Computed values

- PtV2Te3 (P3m1): r2SCAN+rVV10 E_f -0.52 eV/atom
- WP2Se7 (P-1): r2SCAN+rVV10 E_f -0.17 eV/atom
- ZnAl3O5 (C2/c): DFT-r2SCAN E_f -2.90 eV/atom
- Y3S5 (P21): r2SCAN+rVV10 E_f -2.26 eV/atom